Computed values

* isolated Si adatom on Cu(100): transition-state theory on RPBE with r2SCAN+rVV10's prefactor (remark: the same calculation in r2SCAN+rVV10 missed its lab check on barriers; the prefactor is assumed, and may be tenfold off) surface exchange rate per path for the adatom at 25 °C 35000 s⁻¹, surface exchange rate per path for the adatom at 100 °C 1.6e+06 s⁻¹, surface exchange rate per path for the adatom at 250 °C 1.3e+08 s⁻¹, surface exchange rate per path for the adatom at 400 °C 1.5e+09 s⁻¹
* single Cu adatom on the Mo_0.75Pt_0.25 top layer of Mo(110): transition-state theory on RPBE with r2SCAN+rVV10's prefactor (remark: not checked against measurements; the added element's arrangement is assumed; the prefactor is assumed, and may be tenfold off) surface exchange rate per path for the adatom at 25 °C 43 s⁻¹, surface exchange rate per path for the adatom at 100 °C 6300 s⁻¹, surface exchange rate per path for the adatom at 250 °C 1.9e+06 s⁻¹, surface exchange rate per path for the adatom at 400 °C 4.4e+07 s⁻¹